Simulation summary

Ni5Pt3Ge3Si5 in Cm, at 3 GPa | r2SCAN | density of states within about 0.4 eV of the Fermi level: 0.294 states/eV per atom
Si5C in P2/m, -1.5% equibiaxial strain in (001) | r2SCAN | density of states within about 0.4 eV of the Fermi level: 0.088 states/eV per atom
Al5Ni3IrRu in P-1, P-1-ordered, unlike-pair fraction 33% | r2SCAN | density of states within about 0.4 eV of the Fermi level: 0.508 states/eV per atom | energy relative to the Cm order: 1.067 meV/atom
Al3Ga3N5P in Pmm2, ε_[010] = -1.5%, uniaxial | TPSS | density of states within about 0.4 eV of the Fermi level: 0.045 states/eV per atom
Zr2AlO5 in Cmcm | SG4 | density of states within about 0.4 eV of the Fermi level: 0.252 states/eV per atom
VAlO3 in C2/m, 120° spiral magnetic order | PBEsol | density of states within about 0.4 eV of the Fermi level: 0.522 states/eV per atom | largest spin moment on one atom: 1.573 μB | energy relative to the parallel start: 70.73 meV per V atom
PtNi3Ca8 in Pm | HSE06 | density of states within about 0.4 eV of the Fermi level: 0.476 states/eV per atom
C4N5O3 in P-1, at 4.5 GPa | rVV10 | density of states within about 0.4 eV of the Fermi level: 0.201 states/eV per atom
Al2Nb4BC in P312 | r2SCAN | density of states within about 0.4 eV of the Fermi level: 0.334 states/eV per atom
SnMnMg in P4/nmm, without spin polarization | PBEsol | density of states within about 0.4 eV of the Fermi level: 1.332 states/eV per atom | energy relative to the ferromagnetic start: 481.0 meV per Mn atom
Cr4V3 in R-3, ε_[0001] = +1%, uniaxial | r2SCAN | density of states within about 0.4 eV of the Fermi level: 0.868 states/eV per atom | energy relative to the unstrained cell: 0.433 meV/atom | uniaxial stress, positive in tension: 1.004 GPa
PdAgNi8La4Sb6 in I-42m | BEEF-vdW | density of states within about 0.4 eV of the Fermi level: 0.628 states/eV per atom
AlWO4 in Immm, at 20 GPa | MS-B86bl (remark: doubtful: the cells may differ in a second way, such as a distortion that only some of them made, so their differences needn't come from the stated change) | density of states within about 0.4 eV of the Fermi level: 0.466 states/eV per atom
VZr3Si4C8 in P1 | WC | density of states within about 0.4 eV of the Fermi level: 0.215 states/eV per atom
Pt3SnS4Se4 in P3m1, at 0.5 GPa | GFN1-xTB (tight binding) | density of states within about 0.4 eV of the Fermi level: 0.456 states/eV per atom
Al8Y3Ca in R3m, -3% equibiaxial strain in (0001) | r2SCAN | density of states within about 0.4 eV of the Fermi level: 0.492 states/eV per atom | energy relative to the unstrained cell: 20.17 meV/atom | mean in-plane stress, positive in tension: -5.632 GPa